crystal	space group	system	functional	remark	result
Ag6Zn7Li	#38	-	DFT-PBEsol	doubtful: it relaxed to a cell whose proportions differ from the given one's by over 8%	spectral reflectance at 589 nm 74.10 %; n at 589 nm 1.025; optical constant k at λ = 589 nm 3.424; n at 193 nm 0.821; optical constant k at λ = 193 nm 1.451
ordered MgSc2Sn1.5Si0.5	#38	-	DFT (r2SCAN)	-	spectral reflectance at 589 nm 51.53 %; n at 589 nm 3.082; optical constant k at λ = 589 nm 2.962; n at 193 nm 1.146; optical constant k at λ = 193 nm 2.478
In3Sn3GaBi	Pmm2	-	GAM	-	spectral reflectance at 589 nm 88.80 %; n at 589 nm 1.387; optical constant k at λ = 589 nm 6.620; n at 193 nm 0.145; optical constant k at λ = 193 nm 1.972
VZrN2	#123	-	DFT (r2SCAN)	doubtful: two programs disagree under PBEsol	spectral reflectance at 589 nm 20.54 %; optical constant k at λ = 589 nm 1.024
In5MgO8	#216	-	DFT-PBEsol	-	spectral reflectance at 589 nm 2.924 %; n at 589 nm 1.364; optical constant k at λ = 589 nm 0.178; n at 193 nm 2.106; optical constant k at λ = 193 nm 0.937
Ga4Au3AgZr2Mg4	#6	-	DFT-PBEsol	-	spectral reflectance at 589 nm 49.19 %; n at 589 nm 3.375; optical constant k at λ = 589 nm 2.726; n at 193 nm 0.867; optical constant k at λ = 193 nm 1.964
In2B2As3Sb	#1	-	DFT-PBEsol	-	spectral reflectance at 589 nm 42.42 %; n at 589 nm 4.257; optical constant k at λ = 589 nm 1.392; n at 193 nm 1.141; optical constant k at λ = 193 nm 2.517
SnVTiTaS8	#10	-	rev-vdW-DF2	-	spectral reflectance at 589 nm 37.64 %; n at 589 nm 2.779; optical constant k at λ = 589 nm 1.883; n at 193 nm 1.841; optical constant k at λ = 193 nm 1.975
LaCuO3	R-3c	-	DFT-PBEsol	-	spectral reflectance at 589 nm 42.97 %; n at 589 nm 1.395; optical constant k at λ = 589 nm 2.012; n at 193 nm 2.007; optical constant k at λ = 193 nm 0.725
RuNb5	#65	-	DFT (r2SCAN)	-	spectral reflectance at 589 nm 67.51 %; optical constant k at λ = 589 nm 4.713; n at 193 nm 0.988; optical constant k at λ = 193 nm 2.927
ZnPb3Se4	Pm-3m	-	EV93	-	spectral reflectance at 589 nm 45.84 %; n at 589 nm 4.114; optical constant k at λ = 589 nm 2.057; n at 193 nm 1.020; optical constant k at λ = 193 nm 1.558
Al2Cu4Y	#139	-	mBEEF	-	spectral reflectance at 589 nm 53.78 %; n at 589 nm 2.966; optical constant k at λ = 589 nm 3.153; n at 193 nm 1.085; optical constant k at λ = 193 nm 1.971
SnAu3Ag2	#5	-	DFT (r2SCAN)	-	spectral reflectance at 589 nm 74.92 %; n at 589 nm 1.591; optical constant k at λ = 193 nm 1.581
InTaO4	I41md	neutral Ta-on-In antisite, 24-atom cell	MVS	doubtful: the moment doesn't fit the electron count, so bands are partly filled on this k-mesh	spectral reflectance at 589 nm 7.788 %; n at 589 nm 1.765; optical constant k at λ = 589 nm 0.106; n at 193 nm 2.223; optical constant k at λ = 193 nm 1.306
ordered CuSe0.5Te0.5	#122	-	DFT-PBEsol	-	spectral reflectance at 589 nm 78.66 %; n at 589 nm 0.322; optical constant k at λ = 589 nm 2.069; n at 193 nm 1.532; optical constant k at λ = 193 nm 1.702
HfTaAl4	F-43m	Zr substituting for Hf, 1 in 4	DFT-PBEsol	-	spectral reflectance at 589 nm 55.30 %; n at 589 nm 4.113; optical constant k at λ = 589 nm 3.265; n at 193 nm 1.373; optical constant k at λ = 193 nm 2.795
AgAuF6	#148	Cd at the Au position, 1 out of 4	DFT (r2SCAN)	doubtful: it relaxed to a cell whose proportions differ from the given one's by over 8%	spectral reflectance at 589 nm 31.67 %; n at 589 nm 1.544; optical constant k at λ = 589 nm 1.602; n at 193 nm 1.182; optical constant k at λ = 193 nm 1.247
CuFe2Zr3	#123	-	N12	-	spectral reflectance at 589 nm 56.06 %; n at 589 nm 3.351; optical constant k at λ = 589 nm 3.402; n at 193 nm 0.950; optical constant k at λ = 193 nm 2.415
In2Ir2Ca	#69	-	DFT-PBEsol	-	spectral reflectance at 589 nm 56.38 %; n at 589 nm 2.575; optical constant k at λ = 589 nm 3.291; n at 193 nm 1.396; optical constant k at λ = 193 nm 1.891
Mg6Ba2SiGe2	#38	-	SCAN+rVV10	-	spectral reflectance at 589 nm 51.80 %; n at 589 nm 4.130; optical constant k at λ = 589 nm 2.821; n at 193 nm 0.615; optical constant k at λ = 193 nm 1.678
AlAgS2	#156	Ca at the Ag position, dopant: Ca, 11.1%	DFT-PBEsol	-	spectral reflectance at 589 nm 26.55 %; n at 589 nm 3.123; optical constant k at λ = 589 nm 0.078; n at 193 nm 2.265; optical constant k at λ = 193 nm 2.055
Hg4Cd2S3Se3	#8	-	r²SCAN+rVV10	-	spectral reflectance at 589 nm 27.34 %; n at 589 nm 3.000; optical constant k at λ = 589 nm 0.718; n at 193 nm 1.797; optical constant k at λ = 193 nm 1.311
SnSc2O2	#139	-	DFT (r2SCAN)	-	spectral reflectance at 589 nm 23.02 %; n at 589 nm 1.982; optical constant k at λ = 589 nm 1.186; n at 193 nm 1.400; optical constant k at λ = 193 nm 1.305
antiperovskite Ca3SnO	Pm-3m	-	DFT-PBEsol	-	spectral reflectance at 589 nm 41.22 %; n at 589 nm 3.698; optical constant k at λ = 589 nm 1.758; n at 193 nm 1.348; optical constant k at λ = 193 nm 1.676